Within PBEsol+SOC, Al2FeMn3Zn2 (Fmmm) is found to have a net magnetization of 1.20 Bohr magnetons per atom. Within LDA, GaMg3Rh4 (P4/mmm) (remark: doubtful) is found to have a DOS near E_F (about ±0.2 eV) of 0.468 states/eV per atom. Within r2SCAN, ordered Ba2AuSb0.5P0.5 (P2/m) is found to have an average electron effective mass of 0.29 m_e. Within PBEsol, Al2Pu (Cmmm) is found to have a calculated electronic band gap of 0.00 eV. In the lab, Al2Pu (MgCu2 type, Fd-3m) shows a band gap of 0 eV (metallic, no gap). Within MACE-MPA-0+D3(BJ) (machine-learned potential), Al2BaGeO6 (R-3) is found to have a formation energy of -2.83 eV atom⁻¹. CdPb3Se4 (I4/mmm) was studied in r2SCAN (remark: doubtful: the gap is so narrow that the bands may be inverted), where its hole effective mass (harmonic mean over directions) equals 0.118 m_e. Within PBEsol, S2TeY2 (P-3m1) (remark: without LO-TO splitting) is found to have a top zone-centre optical mode of 290 cm⁻¹. B2InP2Sb (P3m1) (lattice parameters set to GaB2P2Sb values) was studied in PBEsol, where its DOS near E_F (about ±0.2 eV) equals 0.178 states/eV per atom. Within r2SCAN0, stannite-type silver zinc tin sulfide (at p = 3 GPa) is found to have a calculated electronic band gap of 2.39 eV. Ga6S3Se2Te (P3m1) (uniaxially strained by +0.5% along [1-100]) was studied in HSE06+D3, where its mean atomic volume equals 24.5 A^3/atom. Se8TaVZr2 (P-1) was studied in optB88-vdW, where its DOS near E_F (about ±0.4 eV) equals 0.433 states/eV per atom, its spin polarization near E_F equals 56.41 % and its maximum local spin moment equals 1.828 μ_B. Cs3NiO2 (P42/mnm) was studied in SevenNet-0 (machine-learned potential) (remark: without LO-TO splitting), where its top zone-centre optical mode equals 647 cm⁻¹. Within HSE06, uranium trisilicide (Pm-3m) ((001) in-plane biaxial strain of +1%) is found to have a DOS near E_F (about ±0.2 eV) of 0.535 states/eV per atom, an average v_F of 4.969 10⁵ m/s, an elastic strain energy of 1.564 meV atom⁻¹ and a direction-averaged in-plane stress σ_ip (positive for tension) of 1.996 GPa. Within PBEsol, NiAu2 (Cmmm) (Cmmm order) (remark: doubtful: it relaxed to a cell whose proportions differ from the given one's by over 8%) is found to have a formation energy of 0.08 eV atom⁻¹. In4Al3P5As2 (R3m) (+3% uniaxial strain along [11-20]) was studied in r2SCAN, where its mean atomic volume equals 24.4 A^3/atom. Within PBEsol, HfNb2P (Cmcm) is found to have a DOS near E_F (about ±0.2 eV) of 0.455 states/eV per atom. Within BLYP, Ca2CuO8Si2Sr (P-3m1) (remark: doubtful: it includes the strain energy of another functional's geometry) is found to have a formation energy of -2.74 eV atom⁻¹. CV2 (P-3m1) (+2% biaxial strain in the (11-20) plane, other dimensions held) was studied in AM05, where its DOS near E_F (about ±0.2 eV) equals 0.534 states/eV per atom and its average v_F equals 2.039 10⁵ m/s. Ba2UCrO6 (P4/mmm) (P4/mmm order with 67% unlike pairs) was studied in HSE06, where its net magnetization equals 0.40 Bohr magnetons per atom. As2F2O6Zr (P-3m1) (uniaxially strained by +1.2% along [0001]) was studied in HSE06+D3, where its a-axis length equals 5.678 Å, its c equals 6.169 Å, its crystal density equals 3.617 g/cm^3, its average nearest-neighbour interatomic distance equals 1.700 Å, its distance from arsenic to the closest atom in its first coordination shell equals 1.653 Å and its maximum first-shell bond length around arsenic equals 1.705 Å. Within HISS, InNi3S2Sn (R-3m) ((0001) in-plane biaxial strain of +1.5%) is found to have a DOS near E_F (about ±0.2 eV) of 0.276 states/eV per atom, an elastic strain energy of 3.284 meV atom⁻¹ and a direction-averaged in-plane stress σ_ip (positive for tension) of 2.160 GPa. BiCsInK (R3m) (at p = 2 GPa) was studied in LAK, where its mean atomic volume equals 41.1 A^3/atom. copper dialuminide (I4/mmm) was studied in HISS, where its calculated electronic band gap equals 0.00 eV. Experimentally, CuAl2 (CuAl2 type, I4/mcm) has a band gap of 0 eV (a metal, no gap). MoNb6Pd (Cmmm) was studied in r2SCAN, where its a-axis length equals 6.487 Å, its unit-cell parameter b equals 12.96 Å, its c equals 3.287 Å, its crystal density equals 9.128 g/cm^3, its average nearest-neighbour interatomic distance equals 2.802 Å and its distance from niobium to the closest atom in its first coordination shell equals 2.783 Å.